Formula	System	Theory	Remark	Log10 of an upper bound on the high-pressure rate constant in s⁻¹ (200 °C)	Log10 of an upper bound on the high-pressure rate constant in s⁻¹ (300 °C)	Log10 of an upper bound on the high-pressure rate constant in s⁻¹ (400 °C)
gas-phase reaction AlH(NMe2)2 → AlH(NMe2) + NMe2	-	a collision-limit estimate on ωB97M-V//PBE0-D3(BJ)	not checked against measurements	-23.3	-15.8	-10.5
gas-phase reaction Cu(guan)2 → Cu(guan) + guan	guan: N,N'-diisopropyl-2-dimethylamidoguanidinato	a collision-limit estimate on PBE0-D3(BJ)	not checked against measurements	-11.0	-5.4	-1.4